DFT results

Formula, Symmetry, Case, Method, Remark, Result
Ga27As25N2, P1, (011) surface, DFT-r2SCAN, may be polar, surface energy γ 0.89 J/m2
Ba1 Cd1 Se2, Pnma, (001) facet, the study of adsorption in HSE06 (starting from r2SCAN's structures), -, ΔE_O* (HSE06) 2.00 eV; ΔE_S* (HSE06) 0.73 eV; HSE06 adsorption energy of O relative to that of S 1.27 eV
Sc2 Se4 Zn1, Pnma, (100) facet, DFT-r2SCAN, -, surface energy γ 0.57 J/m2
BaSi(PO4)N, P3221, -, DFT-HSE06, -, calculated minimum direct energy gap 5.17 eV
Lu3TaO7, P1, -, DFT-r2SCAN, -, E_f -3.66 eV atom⁻¹
Be3 Cd2 S1 Se4, P1, (3-10) facet, r2SCAN+rVV10, -, surface energy γ 0.54 J/m2
O1 Sb1 Sr3, Pm-3m, -, DFT-r2SCAN, -, bulk elastic modulus 49 GPa
LiCuAl2S4, I-4, -, DFT-r2SCAN, -, total magnetic moment per atom 0.00 μB/atom
Sc2Se, P4/nmm, -, DFT-r2SCAN, -, theoretical density 4.77 g/cm³; energy relative to competing phases 139 meV atom⁻¹; atomisation energy per atom 4.61 eV atom⁻¹; density of states at the Fermi level 0.46 per eV per atom
B2 Ga2 Na2 O7, P-31c, -, DFT-HSE06, -, calculated electronic band gap 5.50 eV
B2 Si1 Ta1 Ti2, Cmcm, -, DFT-r2SCAN, -, theoretical density 7.50 g/cm³; energy relative to competing phases 130 meV atom⁻¹; atomisation energy per atom 6.52 eV atom⁻¹; density of states at the Fermi level 0.38 per eV per atom
Ca27HgC27Se8, P-6m2, -, B3LYP, -, theoretical density 3.01 g/cm³; energy relative to competing phases 104 meV atom⁻¹
As4 Cu6 Li2 Mg2 Na2 S13, I222, -, DFT-HSE06, -, average volume per atom 21.4 Å³ per atom
Cu2 Dy3 La3 S14 Si2, P3, -, r2SCAN+rVV10, -, E_f -1.85 eV atom⁻¹
NiTh(BO3)2, R-3, -, r2SCAN+U, -, theoretical density 6.16 g/cm³; energy relative to competing phases 34 meV atom⁻¹
ScInAl2O6, P-3m1, -, a fit to the RPA's screening (on r2SCAN's bands), -, inverse screening length 1.46 Å⁻¹
Cu9 Si4 Sr1, I4/mcm, (112) facet, DFT-r2SCAN, -, surface energy γ 1.50 J/m2
Cr3 Si1 Te3, P63/m, -, DFT-r2SCAN, -, highest magnetic moment on any atom 3.02 μ_B; saturation magnetization 0.00 T; abs(P(EF)) 0.00 %; ferromagnetic stabilization energy relative to the lowest competing magnetic order -46 meV per magnetic atom
O24 Po1 W7, P1, -, r2SCAN+U, -, E_f -1.99 eV atom⁻¹
Al1 As3 Ga2 Ge3 O18, P312, -, r2SCAN+rVV10, -, theoretical density 5.97 g/cm³; atomisation energy per atom 4.90 eV atom⁻¹
YGaSe2, R-3m, -, r2SCAN+D4, -, average volume per atom 27.1 Å³ per atom
B1 Cd1 Hf1, P-3m1, -, r2SCAN+rVV10, -, average volume per atom 15.5 Å³ per atom
Ca2 O7 Ru2, Fd-3m, (110) facet, r2SCAN+rVV10, -, surface energy γ 1.54 J/m2
Pb1 S8 Sr7, Fm-3m, -, DFT-HSE06, -, calculated electronic band gap 3.30 eV